## amorphous InGaZnO4 of low density (5.24 g/cm³), O atom (neighbours Zn at 1.92 Å (which has 4 O), In at 2.07 Å (5 O), In at 2.13 Å (4 O); 2.62 Å from the defect) at an O vacancy holding two H (charge +1; as one H on metal and a hydroxyl; the missing O was bonded to 1 In, 1 Ga and 1 Zn; nearest metals Ga at 1.7 Å, Zn at 2.0 Å, Zn at 2.9 Å, In at 3.0 Å and In at 3.6 Å)
LAK on r²SCAN geometries results
remark: a learned potential made the glass
l = 0 component of the spin population in the atom's PAW augmentation sphere: 0.011 electrons
on-site p spin magnetisation within the PAW radius: 0.066 electrons

## amorphous In-Ga oxide (In:Ga = 1:1), H atom (neighbours In at 2.44 Å (which has 5 O); nearest O at 2.69 and 2.73 Å; H at 0.760 Å) at an O vacancy holding two H (charge +1; as H2; the missing O was bonded to 1 In and 2 Ga; nearest metals Ga at 1.8 Å, In at 2.1 Å, Ga at 3.0 Å, Ga at 3.0 Å and Ga at 3.2 Å)
LAK on r²SCAN geometries results
remark: a learned potential made the glass; it may ionize in a larger cell; this form is never the stable one in HSE06
l = 0 component of the spin population in the atom's PAW augmentation sphere: -0.002 electrons

## am-Ga2O3, O atom (neighbours Ga at 1.82 Å (which has 4 O), Ga at 1.82 Å (4 O); H at 1.94 Å; 1.94 Å from the defect) with the most spin in its sphere at interstitial H (charge 0; as H on metal; nearest metals Ga at 1.8 Å, Ga at 2.5 Å, Ga at 2.5 Å, Ga at 2.8 Å and Ga at 3.0 Å)
HSE06 on r²SCAN geometries results
remark: a learned potential made the glass; this form is never the stable one in HSE06
l = 0 component of the spin population in the atom's PAW augmentation sphere: 0.009 electrons
on-site p spin magnetisation within the PAW radius: 0.311 electrons

## amorphous In-Ga-Zn-O (In:Ga:Zn = 1:3:6), Zn atom (neighbours O at 1.87, 1.92 and 1.95 Å; nearest metal Zn at 2.86 Å; 2.2 Å from the defect) at an O vacancy (charge +1; the missing O was bonded to 1 Ga and 3 Zn; nearest metals Zn at 1.7 Å, Zn at 1.9 Å, Zn at 2.2 Å, Zn at 2.9 Å and Ga at 2.9 Å)
HSE06 on r²SCAN geometries results
remark: a learned potential made the glass; this form is never the stable one in HSE06
l = 0 component of the spin population in the atom's PAW augmentation sphere: 0.022 electrons
on-site p spin magnetisation within the PAW radius: 0.036 electrons
l = 2 spin population in the atom's PAW augmentation sphere: 0.013 electrons

## amorphous In-Ga-Zn-O (In:Ga:Zn = 5:1:6), O atom (neighbours Zn at 1.89 Å (which has 3 O), Zn at 2.03 Å (4 O), Zn at 2.05 Å (4 O), In at 2.08 Å (5 O); 3.24 Å from the defect) at an O vacancy (charge +1; the missing O was bonded to 1 In, 1 Ga and 2 Zn; nearest metals Zn at 1.8 Å, Zn at 1.8 Å, In at 2.6 Å, Ga at 2.9 Å and Zn at 3.5 Å)
LAK on r²SCAN geometries results
remark: a learned potential made the glass; it may ionize in a larger cell; this form is never the stable one in HSE06
l = 0 component of the spin population in the atom's PAW augmentation sphere: 0.004 electrons
on-site p spin magnetisation within the PAW radius: 0.030 electrons

## amorphous In-Ga oxide (In:Ga = 1:5), Ga atom (neighbours O at 1.85, 1.85, 1.86 and 1.93 Å; nearest metal Ga at 3.05 Å; 4.61 Å from the defect) at an O vacancy (charge +1; the missing O was bonded to 1 In and 2 Ga; nearest metals Ga at 1.8 Å, Ga at 2.0 Å, In at 2.1 Å, Ga at 3.6 Å and Ga at 3.6 Å)
HSE06 on r²SCAN geometries results
remark: a learned potential made the glass; this form is never the stable one in HSE06
l = 0 component of the spin population in the atom's PAW augmentation sphere: 0.003 electrons
on-site p spin magnetisation within the PAW radius: 0.003 electrons
l = 2 spin population in the atom's PAW augmentation sphere: 0.001 electrons

## amorphous In-Ga-Zn-O (In:Ga:Zn = 2:3:1), In atom (neighbours O at 2.08, 2.08, 2.20, 2.23, 2.29 and 2.50 Å; nearest metal Ga at 3.03 Å; 3.99 Å from the defect) at interstitial H (charge 0; as H on metal; nearest metals Zn at 1.8 Å, Ga at 2.2 Å, In at 2.5 Å, Ga at 3.2 Å and Ga at 3.4 Å)
r²SCAN results
remark: a learned potential made the glass; the structure isn't a minimum in HSE06; this form is never the stable one in HSE06
l = 0 component of the spin population in the atom's PAW augmentation sphere: -0.001 electrons
on-site p spin magnetisation within the PAW radius: 0.001 electrons
l = 2 spin population in the atom's PAW augmentation sphere: 0.004 electrons

## amorphous In-Ga-Zn oxide (In:Ga:Zn = 3:2:1), O atom (neighbours Ga at 1.83 Å (which has 4 O), In at 2.12 Å (4 O), In at 2.18 Å (6 O); 4.22 Å from the defect) at an O vacancy holding one H (charge 0; as H on metal; the missing O was bonded to 1 In, 1 Ga and 1 Zn; nearest metals Zn at 1.9 Å, Ga at 1.9 Å, In at 2.2 Å, Ga at 3.3 Å and Ga at 3.8 Å)
LAK on r²SCAN geometries results
remark: a learned potential made the glass; this form is never the stable one in HSE06
l = 0 component of the spin population in the atom's PAW augmentation sphere: 0.009 electrons
on-site p spin magnetisation within the PAW radius: 0.078 electrons

## amorphous In-Ga-Zn-O (In:Ga:Zn = 4:2:3), O atom (neighbours Ga at 1.80 Å (which has 3 O), Zn at 1.97 Å (4 O), In at 2.05 Å (5 O); 2.92 Å from the defect) at an O vacancy (charge +1; the missing O was bonded to 1 In, 1 Ga and 2 Zn; nearest metals Ga at 1.7 Å, Zn at 2.1 Å, Zn at 2.2 Å, In at 2.4 Å and Zn at 3.5 Å)
HSE06 on r²SCAN geometries results
remark: a learned potential made the glass; this form is never the stable one in HSE06
l = 0 component of the spin population in the atom's PAW augmentation sphere: 0.005 electrons
on-site p spin magnetisation within the PAW radius: 0.045 electrons

## non-crystalline In-Zn oxide of metal composition In:Zn = 5:1, O atom (neighbours In at 2.19 Å (which has 5 O), In at 2.19 Å (6 O), In at 2.23 Å (4 O), In at 2.38 Å (6 O); 2.92 Å from the defect) at an O vacancy (charge +1; the missing O was bonded to 4 In; nearest metals In at 1.9 Å, In at 2.1 Å, In at 2.4 Å, In at 2.9 Å and In at 3.7 Å)
r²SCAN results
remark: a learned potential made the glass; it may ionize in a larger cell; this form is never the stable one in HSE06
l = 0 component of the spin population in the atom's PAW augmentation sphere: 0.009 electrons
on-site p spin magnetisation within the PAW radius: 0.060 electrons

## non-crystalline Ga-Zn oxide of metal composition Ga:Zn = 1:1, Zn atom (neighbours O at 1.88, 1.94 and 1.95 Å; nearest metal Zn at 2.82 Å; 2.14 Å from the defect) at an O vacancy (charge +1; the missing O was bonded to 4 Zn; nearest metals Zn at 1.9 Å, Zn at 1.9 Å, Zn at 2.1 Å, Zn at 2.8 Å and Ga at 3.3 Å)
HSE06 on r²SCAN geometries results
remark: a learned potential made the glass; this form is never the stable one in HSE06
l = 0 component of the spin population in the atom's PAW augmentation sphere: 0.005 electrons
on-site p spin magnetisation within the PAW radius: 0.006 electrons
l = 2 spin population in the atom's PAW augmentation sphere: 0.009 electrons

## amorphous In-Ga-Zn-O (In:Ga:Zn = 3:1:2), In atom (neighbours O at 2.05, 2.14, 2.15, 2.15 and 2.31 Å; nearest metal In at 3.20 Å; 2.2 Å from the defect) at an O vacancy (charge +1; the missing O was bonded to 3 In; nearest metals In at 2.0 Å, In at 2.0 Å, In at 2.2 Å, Ga at 3.5 Å and Zn at 3.7 Å)
LAK on r²SCAN geometries results
remark: a learned potential made the glass; this form is never the stable one in HSE06
l = 0 component of the spin population in the atom's PAW augmentation sphere: 0.011 electrons
on-site p spin magnetisation within the PAW radius: 0.009 electrons
l = 2 spin population in the atom's PAW augmentation sphere: 0.005 electrons

## non-crystalline In-Zn oxide of metal composition In:Zn = 1:2, Zn atom (neighbours O at 1.93, 1.94, 2.07 and 2.08 Å; H at 1.79 Å; nearest metal Zn at 2.99 Å; 1.79 Å from the defect) at interstitial H (charge 0; as H on metal; nearest metals Zn at 1.8 Å, Zn at 2.0 Å, In at 2.2 Å, Zn at 3.1 Å and Zn at 3.1 Å)
HSE06 on r²SCAN geometries results
remark: a learned potential made the glass; the structure isn't a minimum in HSE06; this form is never the stable one in HSE06
l = 0 component of the spin population in the atom's PAW augmentation sphere: -0.014 electrons
on-site p spin magnetisation within the PAW radius: 0.000 electrons
l = 2 spin population in the atom's PAW augmentation sphere: 0.066 electrons

## non-crystalline In-Ga oxide of metal composition In:Ga = 2:1, O atom (neighbours In at 2.06 Å (which has 3 O), In at 2.08 Å (5 O), In at 2.11 Å (5 O); 4.18 Å from the defect) at an O vacancy holding one H (charge 0; as H on metal; the missing O was bonded to 2 In and 1 Ga; nearest metals Ga at 1.9 Å, In at 2.2 Å, In at 2.3 Å, In at 3.4 Å and In at 3.5 Å)
LAK on r²SCAN geometries results
remark: a learned potential made the glass; this form is never the stable one in HSE06
l = 0 component of the spin population in the atom's PAW augmentation sphere: 0.007 electrons
on-site p spin magnetisation within the PAW radius: 0.088 electrons

## non-crystalline In-Ga oxide of metal composition In:Ga = 3:1, O atom (neighbours Ga at 1.91 Å (which has 5 O), In at 2.15 Å (5 O), In at 2.20 Å (5 O), In at 2.51 Å (6 O); 2.63 Å from the defect) at an O vacancy (charge +1; the missing O was bonded to 3 In and 1 Ga; nearest metals In at 2.1 Å, In at 2.1 Å, Ga at 2.4 Å, In at 2.6 Å and In at 3.6 Å)
LAK on r²SCAN geometries results
remark: a learned potential made the glass; it may ionize in a larger cell; this form is never the stable one in HSE06
l = 0 component of the spin population in the atom's PAW augmentation sphere: 0.005 electrons
on-site p spin magnetisation within the PAW radius: 0.043 electrons

## non-crystalline Ga-Zn oxide of metal composition Ga:Zn = 1:5, Zn atom (neighbours O at 1.92, 2.04, 2.05 and 2.07 Å; nearest metal Zn at 2.84 Å; 3.98 Å from the defect) at an O vacancy (charge +1; the missing O was bonded to 1 Ga and 2 Zn; nearest metals Zn at 1.7 Å, Zn at 1.8 Å, Ga at 2.5 Å, Zn at 2.7 Å and Zn at 2.8 Å)
r²SCAN results
remark: a learned potential made the glass; this form is never the stable one in HSE06
l = 0 component of the spin population in the atom's PAW augmentation sphere: 0.002 electrons
on-site p spin magnetisation within the PAW radius: 0.000 electrons
l = 2 spin population in the atom's PAW augmentation sphere: 0.002 electrons